compound, system, method, remark, activation barrier relative to the adsorbed state [eV], transition-state energy relative to the separated reactants [eV], backward reaction barrier [eV], largest cumulative energy rise between any state and a later one on the reaction pathway [eV]
"Si0.5Ge0.5(100)-(2×1), with one H on each dimer atom", "etch step H2O2(g) → H2O (near the surface, with no covalent bond to it) + O (on its neighbour Si and the site's own Ge), with the surface's Si-Ge (the named bond) parted (the first reaction of H2O2 near the Ge-Si dimer bond of (*Ge)2(*SiH)GeH), 1.22 nm² cell", HSE06-D3(BJ)//r2SCAN+rVV10 with a ωB97M-V cluster correction, r2SCAN+rVV10 missed its lab check on barriers; another bond may react more easily; one random arrangement of the alloy, 1.32, 1.08, 5.91, 1.32